{"formula": "Cu2Ag2Au7", "sg": "No. 44", "xc": "r²SCAN", "N(E_F) [per eV per atom]": 0.26}
{"formula": "CsGdAuTe3", "sg": "No. 63", "xc": "r2SCAN+rVV10", "N(E_F) [per eV per atom]": 0.49}
{"formula": "Ba2RhCu2", "sg": "No. 166", "xc": "r2SCAN+rVV10", "N(E_F) [per eV per atom]": 0.72}
{"formula": "Rb2IrBr2Cl4", "sg": "I4/mmm", "xc": "r2SCAN+rVV10", "N(E_F) [per eV per atom]": 0.57}